| compound | symmetry | case | theory | result |
|---|---|---|---|---|
| CuPtMg4Ge2 | P-6m2, No. 187 | - | DFT-r2SCAN | D(E) averaged from about 0.2 eV below to about 0.2 eV above EF 0.311 states/eV per atom |
| InPt2Zn | Pmm2, No. 25 | biaxial ε∥ = +1%, (010) plane | HSE12 | D(E) averaged from about 0.2 eV below to about 0.2 eV above EF 0.214 states/eV per atom; Fermi velocity averaged over the Fermi surface 13.26 10⁵ m/s; ΔE vs. the undeformed cell 2.675 meV atom⁻¹; half-trace of the in-plane stress tensor (compression negative) 2.668 GPa |
| RhSrSi | P4/nmm, No. 129 | - | DFT-HSE06 | D(E) averaged from about 0.2 eV below to about 0.2 eV above EF 0.404 states/eV per atom; G_Hill 34.34 GPa; Young's modulus (Voigt–Reuss–Hill average) 80.88 GPa; elastic tensor component C11 147.8 GPa; elastic tensor component C12 49.05 GPa; elastic tensor component C13 16.75 GPa |
| SnTa2 | I4/mmm, No. 139 | - | DFT-HSE06 | D(E) averaged from about 0.2 eV below to about 0.2 eV above EF 0.302 states/eV per atom; Fermi velocity averaged over the Fermi surface 6.910 10⁵ m/s |
| GaCa2Si3 | Pmm2, No. 25 | - | DFT-HSE06 | D(E) averaged from about 0.2 eV below to about 0.2 eV above EF 0.342 states/eV per atom |
| LaSc2N | R-3m | - | rev-vdW-DF2 | D(E) averaged from about 0.2 eV below to about 0.2 eV above EF 1.206 states/eV per atom; Fermi velocity averaged over the Fermi surface 2.703 10⁵ m/s |
| CrMo2VO6 | R3, No. 146 | - | DFT-PBEsol | D(E) averaged from about 0.2 eV below to about 0.2 eV above EF 0.452 states/eV per atom |
| GaNb5 | P2/m, No. 10 | -1.5% uniaxial deformation along [100] | DFT-r2SCAN | D(E) averaged from about 0.2 eV below to about 0.2 eV above EF 0.867 states/eV per atom |